{"formula": "Ag3Te4V", "sg": "P-43m", "xc": "r2SCAN+rVV10", "density [g/cm^3]": 5.83, "energy above the convex hull of competing phases [meV atom⁻¹]": 105, "cohesive energy [eV/atom]": 3.20}
{"formula": "Ti4Ni4Si7", "sg": "I4/mmm", "xc": "DFT-r2SCAN", "density [g/cm^3]": 5.39, "energy above the convex hull of competing phases [meV atom⁻¹]": -12, "cohesive energy [eV/atom]": 5.39, "DOS at the Fermi level [per eV per atom]": 0.51}
{"formula": "chalcopyrite MgSiAs2", "sg": "I-42d", "xc": "DFT-r2SCAN", "density [g/cm^3]": 3.59, "energy above the convex hull of competing phases [meV atom⁻¹]": -21, "cohesive energy [eV/atom]": 3.45}
{"formula": "Cs3Ir4Sn4", "sg": "I-43m", "xc": "r2SCAN+rVV10", "density [g/cm^3]": 9.50, "cohesive energy [eV/atom]": 4.22, "DOS at the Fermi level [per eV per atom]": 0.495}
{"formula": "Br4In3Rb", "sg": "Pmmn", "xc": "r2SCAN+rVV10", "density [g/cm^3]": 4.68, "cohesive energy [eV/atom]": 2.87}
{"formula": "Ba3N2O12Si6", "sg": "P-3", "xc": "DFT-r2SCAN", "density [g/cm^3]": 4.18, "energy above the convex hull of competing phases [meV atom⁻¹]": -14, "cohesive energy [eV/atom]": 6.31}
{"formula": "TlHf2AsTe2", "sg": "P-3m1", "xc": "BEEF-vdW", "density [g/cm^3]": 8.74, "DOS at the Fermi level [per eV per atom]": 0.55}
{"formula": "LiPdH", "sg": "P4/mmm", "xc": "DFT-r2SCAN", "density [g/cm^3]": 6.27, "cohesive energy [eV/atom]": 3.07, "DOS at the Fermi level [per eV per atom]": 0.14}
{"formula": "AgBiSr", "sg": "P4/nmm", "xc": "r2SCAN+rVV10", "density [g/cm^3]": 7.65, "energy above the convex hull of competing phases [meV atom⁻¹]": 34, "cohesive energy [eV/atom]": 3.23, "DOS at the Fermi level [per eV per atom]": 0.04}
{"formula": "ClCuTe2", "sg": "P21/c", "xc": "r2SCAN+rVV10", "density [g/cm^3]": 5.40, "energy above the convex hull of competing phases [meV atom⁻¹]": -46, "cohesive energy [eV/atom]": 2.98}
{"formula": "AgBaFS", "sg": "P4/nmm", "xc": "DFT-r2SCAN", "density [g/cm^3]": 5.83, "energy above the convex hull of competing phases [meV atom⁻¹]": -35, "cohesive energy [eV/atom]": 4.45}
{"formula": "AuBaGa", "sg": "Pnma", "xc": "DFT-r2SCAN", "density [g/cm^3]": 8.62, "energy above the convex hull of competing phases [meV atom⁻¹]": 100, "cohesive energy [eV/atom]": 3.40, "DOS at the Fermi level [per eV per atom]": 0.29}
{"formula": "AlIr2Y2", "sg": "Immm", "xc": "DFT-PBEsol", "density [g/cm^3]": 9.93, "DOS at the Fermi level [per eV per atom]": 0.52}
{"formula": "IrIn2", "sg": "Fddd", "xc": "DFT-r2SCAN", "density [g/cm^3]": 11.69, "energy above the convex hull of competing phases [meV atom⁻¹]": 29, "cohesive energy [eV/atom]": 4.23, "DOS at the Fermi level [per eV per atom]": 0.49}
{"formula": "Bi2CsF7", "sg": "Cmmm", "xc": "DFT-r2SCAN", "density [g/cm^3]": 5.78, "energy above the convex hull of competing phases [meV atom⁻¹]": 21, "cohesive energy [eV/atom]": 3.84}
{"formula": "ThNiSi", "sg": "I41md", "xc": "r2SCAN+rVV10", "density [g/cm^3]": 9.17, "energy above the convex hull of competing phases [meV atom⁻¹]": -31, "cohesive energy [eV/atom]": 6.19}
{"formula": "NTeTh", "sg": "P4/nmm", "xc": "r2SCAN+rVV10", "density [g/cm^3]": 9.26, "energy above the convex hull of competing phases [meV atom⁻¹]": 165, "cohesive energy [eV/atom]": 6.18, "DOS at the Fermi level [per eV per atom]": 0.49}
{"formula": "Ca2H2Te", "sg": "P-3m1", "xc": "DFT-r2SCAN", "density [g/cm^3]": 3.27, "energy above the convex hull of competing phases [meV atom⁻¹]": 101, "cohesive energy [eV/atom]": 3.29}
{"formula": "RhSn4", "sg": "Ccce", "xc": "DFT-r2SCAN", "density [g/cm^3]": 8.26, "energy above the convex hull of competing phases [meV atom⁻¹]": 41, "cohesive energy [eV/atom]": 3.90, "DOS at the Fermi level [per eV per atom]": 0.40}
{"formula": "TiAl3-type Ga3Ta", "xc": "DFT-r2SCAN", "density [g/cm^3]": 10.41, "energy above the convex hull of competing phases [meV atom⁻¹]": 5, "cohesive energy [eV/atom]": 4.32, "DOS at the Fermi level [per eV per atom]": 0.16}
{"formula": "AsRhY", "sg": "Pnma", "case": "no spin", "xc": "DFT-r2SCAN", "density [g/cm^3]": 7.95, "cohesive energy [eV/atom]": 5.37, "DOS at the Fermi level [per eV per atom]": 0.514}
{"formula": "CdO6Sb2", "sg": "P-31m", "xc": "r2SCAN+rVV10", "density [g/cm^3]": 6.57, "cohesive energy [eV/atom]": 4.27}
{"formula": "BNNi2Np", "sg": "Cmcm", "xc": "DFT-r2SCAN", "density [g/cm^3]": 11.12, "energy above the convex hull of competing phases [meV atom⁻¹]": -24, "cohesive energy [eV/atom]": 5.77, "DOS at the Fermi level [per eV per atom]": 0.68}
{"formula": "Br2OTi", "sg": "Imm2", "xc": "r2SCAN+rVV10", "density [g/cm^3]": 4.24, "energy above the convex hull of competing phases [meV atom⁻¹]": 98, "cohesive energy [eV/atom]": 4.69, "lab value": "Br2OTi (phase not stated): density 3.42 g/cm³ (293 K)"}
{"formula": "Li2Mo2N4Sr", "sg": "R-3m", "xc": "DFT-r2SCAN", "density [g/cm^3]": 6.28, "cohesive energy [eV/atom]": 4.71}
{"formula": "H2KO4V", "sg": "P21", "xc": "DFT-r2SCAN", "density [g/cm^3]": 2.39, "energy above the convex hull of competing phases [meV atom⁻¹]": 39, "cohesive energy [eV/atom]": 4.64}
{"formula": "As2GeTe4", "sg": "R-3m", "xc": "r2SCAN+rVV10", "density [g/cm^3]": 6.32, "energy above the convex hull of competing phases [meV atom⁻¹]": 22, "cohesive energy [eV/atom]": 2.89, "lab value": "density 6.26 g/cm³ (trigonal, X-ray density)"}
{"formula": "CeZrSi2", "sg": "P21/m", "xc": "DFT-r2SCAN", "density [g/cm^3]": 5.81, "energy above the convex hull of competing phases [meV atom⁻¹]": 57, "cohesive energy [eV/atom]": 5.55, "DOS at the Fermi level [per eV per atom]": 0.80}
{"formula": "Rb2SrCl4", "sg": "I-42d", "xc": "DFT-r2SCAN", "density [g/cm^3]": 3.18, "energy above the convex hull of competing phases [meV atom⁻¹]": 33, "cohesive energy [eV/atom]": 3.69}
{"formula": "As5Ti4", "sg": "P-6m2", "xc": "DFT-r2SCAN", "density [g/cm^3]": 5.70, "energy above the convex hull of competing phases [meV atom⁻¹]": 64, "cohesive energy [eV/atom]": 4.55, "DOS at the Fermi level [per eV per atom]": 0.47}
{"formula": "ordered Mg1.5Hg0.5Pd", "sg": "P4/mmm", "xc": "DFT-r2SCAN", "density [g/cm^3]": 7.80, "energy above the convex hull of competing phases [meV atom⁻¹]": 2, "cohesive energy [eV/atom]": 2.86, "DOS at the Fermi level [per eV per atom]": 0.32}
{"formula": "F6PbTh", "sg": "P21/m", "xc": "r2SCAN+rVV10", "density [g/cm^3]": 8.27, "cohesive energy [eV/atom]": 5.64}